hybrid DFT (HSE06) predicts that m-HfO$_2$ (P21/c) with Ce on 6.25% of cation sites, arranged so the dopants fill neighbouring cation planes in turn, the planes normal to the polar phase's b axis (variable-cell relaxation to zero stress, Hf$_{30}$Ce$_2$O$_{64}$ supercell) has a mean strain-clamped static permittivity, electronic plus ionic of 17.8, a lowest principal static dielectric constant at constant strain of 15.1, a median principal value of the static relative permittivity tensor, constant strain of 18.3 and a largest principal static dielectric constant at fixed strain of 20.1. DFT (LDA) gives polar Pca2₁ Hf$_{0.5}$Zr$_{0.5}$O$_2$ containing Sr on 3.12% of cation sites together with compensating O-site vacancies on 1.56% of O sites ((111) film, biaxial strain ε = +3%, one quasi-random cation arrangement in a Zr$_{16}$Hf$_{15}$SrO$_{63}$ cell) (remark: not checked against measurements) a mean strain-clamped static permittivity, electronic plus ionic of 28.4, a through-thickness static dielectric constant at fixed strain of 28.0, a mean electronic dielectric constant of 5.26, a static dielectric tensor component ε$_{11}$ at fixed strain, with 1 along the long axis a of 23.1, a clamped static relative permittivity along b of 30.0 and a static dielectric constant along the polar c axis at fixed strain of 32.1.